Computed values

Formula	Case	Functional	Remark	d(H–C) of the reacting pair at the TS [Å]	d(Ru–O) of the reacting pair at the TS [Å]	d(O–H) of the reacting pair at the TS [Å]	d(Ru–C) of the reacting pair at the TS [Å]
methylated amorphous SiO2 as a model for SiOCH, with 2.8 Si–CH3 nm⁻² and 1.4 OH nm⁻²	reaction O-H* + Ru(tmm)(CO)3 → O-Ru(CO)3(tmm·H)* (Ru(tmm)(CO)3 = tricarbonyl(trimethylenemethane)ruthenium) at a full inhibitor layer of (dimethylamino)dimethyl(octyl)silane (bound by SiMe2(nOct)(NMe2) + H* → SiC10H23* + C2H7N; 0.7 per nm²), 1.45 nm² supercell	r2SCAN+rVV10	one patch of a glass that a learned potential made; the slab may have a lower form	1.53	2.37	1.13	3.23